tetragonal LuMn2Sn2 (I4/mmm), (100) plane strained biaxially by -1.5% by DFT-HSE06 (remark: not the ground state) => net spin moment 0.00 μB/atom
Cs2CoF6 (Fm-3m) by DFT-r2SCAN => net spin moment 0.56 μB/atom